Q: What does r2SCAN+rVV10 with HSE06 band edges give for the La$_{2}$Zr$_{2}$O$_{7}$ (110) [Fd$\bar{3}$m]/LaAlO$_{3}$ (110) [Pm$\bar{3}$m] interface?
A: The barrier height for holes going from La$_{2}$Zr$_{2}$O$_{7}$ to LaAlO$_{3}$ is 0.197 eV and the barrier height for electrons going from LaAlO$_{3}$ to La$_{2}$Zr$_{2}$O$_{7}$ is 0.876 eV.

Task: estimate the HSE06+SOC result for a Ge/Si$_{1-x}$Ge$_{x}$ (x = 0.8125) heterostructure (substrate: Si$_{0.1875}$Ge$_{0.8125}$(110)).
Answer: barrier height for electrons going from Ge to Si$_{0.1875}$Ge$_{0.8125}$ 0.0821 eV, barrier height for holes going from Ge to Si$_{0.1875}$Ge$_{0.8125}$ 0.196 eV, calculated energy gap of Ge 0.662 eV and calculated energy gap of Si$_{0.1875}$Ge$_{0.8125}$ 0.940 eV

Q: What does r2SCAN give for Nb9Zn3Ga2C4 [P-6m2]?
A: The ΔE$_{f}$ is -0.44 eV/atom.

Task: estimate the r2SCAN+rVV10 result for Fm-3m KCl(100) on Fm-3m Mg2Ge(110).
Answer: separation work 0.444 J m-2, closest atomic contact across the interface 2.61 Å and potential step due to the interface dipole -2.37 eV

Task: estimate the r2SCAN+rVV10 result for Fm-3m Li3Sb(110) on Fm-3m NaI(110), fit 3.
Answer: separation work 0.711 J m-2, closest atomic contact across the interface 2.94 Å and potential step due to the interface dipole 1.37 eV

Q: What does r2SCAN give for TaOs4Al3 [Pmma]?
A: The atomic volume is 14.3 Å3/atom.

Task: estimate the a dielectric-dependent hybrid+SOC result for a LaAlO$_{3}$/AgTaO$_{3}$ heterostructure (substrate: LSAT(001)).
Answer: barrier height for holes going from LaAlO$_{3}$ to AgTaO$_{3}$ -0.758 eV, calculated energy gap of LaAlO$_{3}$ 5.45 eV and calculated energy gap of AgTaO$_{3}$ 3.07 eV

Task: estimate the HSE06+SOC result for Al0.1875Ga0.8125Sb/Al0.5625Ga0.4375As0.4375Sb0.5625 on GaSb(001).
Answer: barrier height for electrons going from Al$_{0.1875}$Ga$_{0.8125}$Sb to Al$_{0.5625}$Ga$_{0.4375}$As$_{0.4375}$Sb$_{0.5625}$ -0.0170 eV, barrier height for holes going from Al$_{0.1875}$Ga$_{0.8125}$Sb to Al$_{0.5625}$Ga$_{0.4375}$As$_{0.4375}$Sb$_{0.5625}$ 0.274 eV, calculated energy gap of Al$_{0.1875}$Ga$_{0.8125}$Sb 0.800 eV and calculated energy gap of Al$_{0.5625}$Ga$_{0.4375}$As$_{0.4375}$Sb$_{0.5625}$ 1.06 eV

Task: estimate the r2SCAN result for Dy on GaP(110).
Answer: interfacial energy -2.97 J m-2

Task: estimate the r2SCAN+rVV10 with HSE06 band edges result for the CaO (100) [Fm$\bar{3}$m]/ScAlN$_{2}$ (110) [Pmc2$_{1}$] [wurtzite (10-10)] interface, lattice match 2.
Answer: barrier height for holes going from CaO to ScAlN$_{2}$ -1.46 eV and barrier height for electrons going from ScAlN$_{2}$ to CaO -0.355 eV

Task: estimate the r2SCAN+rVV10 with HSE06 band edges result for the Mg$_{2}$Si (110) [Fm$\bar{3}$m]/As$_{2}$Se$_{3}$ (010) [P2$_{1}$/c] interface.
Answer: barrier height for holes going from Mg$_{2}$Si to As$_{2}$Se$_{3}$ 0.893 eV and barrier height for electrons going from As$_{2}$Se$_{3}$ to Mg$_{2}$Si -0.535 eV

Q: What does r2SCAN give for Ti$_{2}$WCo [P4/mmm, #123] (remark: the magnetic order is undecided)?
A: The magnetic moment per atom is 0.00 μB per atom.

Task: estimate the r2SCAN+rVV10 result for the Ti$_{3}$Al (10$\bar{1}$0) [P6$_{3}$/mmc]/KYS$_{2}$ (10$\bar{1}$4) [R$\bar{3}$m] interface (remark: this method failed a lab check: work of separation).
Answer: separation work 1.28 J m-2

Task: estimate the r2SCAN+rVV10 result for Pm-3m BaZrO3(100) on F-43m InAs(110), fit 2.
Answer: separation work 0.645 J m-2, closest atomic contact across the interface 2.22 Å and potential step due to the interface dipole -0.429 eV

Q: What does r2SCAN+rVV10 give for YCuSn [P6$_{3}$mc, #186]?
A: The ΔE$_{f}$ is -0.70 eV/atom.

Q: What does r2SCAN+rVV10 give for the YRh$_{2}$ (110) [Fd$\bar{3}$m]/Cu$_{2}$SnS$_{3}$ (010) [Cc] interface (remark: this method failed a lab check: work of separation)?
A: The separation work is 2.68 J m-2.

Task: estimate the r2SCAN+rVV10 with HSE06 band edges result for I4/mmm SnF4(001) on Cmc21 Sr2Nb2O7(010).
Answer: barrier height for holes going from SnF$_{4}$ to Sr$_{2}$Nb$_{2}$O$_{7}$ -4.57 eV and barrier height for electrons going from Sr$_{2}$Nb$_{2}$O$_{7}$ to SnF$_{4}$ -3.08 eV

Q: What does r2SCAN+rVV10 give for MoSe$_{2}$/MoTe$_{2}$ bilayer?
A: The interfacial binding energy (E$_{b}$) is 17.3 meV/Å², the van der Waals gap is 3.70 Å and the interface dipole barrier is 0.0883 eV.

Q: What does HSE06+SOC give for a Si/Si$_{0.1875}$Ge$_{0.71875}$Sn$_{0.09375}$ heterostructure (substrate: Ge$_{0.99}$Sn$_{0.01}$(001))?
A: The barrier height for electrons going from Si to Si$_{0.1875}$Ge$_{0.71875}$Sn$_{0.09375}$ is 0.786 eV, the barrier height for holes going from Si to Si$_{0.1875}$Ge$_{0.71875}$Sn$_{0.09375}$ is -0.519 eV, the calculated energy gap of Si is 0.442 eV and the calculated energy gap of Si$_{0.1875}$Ge$_{0.71875}$Sn$_{0.09375}$ is 0.709 eV.

Task: estimate the r2SCAN+rVV10 result for Pm-3m Ba3SnO(111) on I41/amd Mo2N(100).
Answer: separation work 1.88 J m-2, closest atomic contact across the interface 2.75 Å and CPD -1.47 eV

Q: What does r2SCAN with HSE06 band edges give for the IrNi/amorphous HfO$_{2}$ interface (remark: a learned potential made the glass; doubtful)?
A: The p-type Schottky barrier height is 3.29 eV.

Task: estimate the r2SCAN result for Zn2SiO5 [Imm2].
Answer: ΔE$_{f}$ -1.87 eV/atom

Task: estimate the r2SCAN result for V16Zn5Ga3C6 [P-6m2].
Answer: atomic volume 12.3 Å3/atom

Q: What does r2SCAN give for Zr on amorphous HfSiO4 (remark: a learned potential made the glass; this method failed a lab check: effective work function on HfO₂)?
A: The effective work function is 4.00 eV.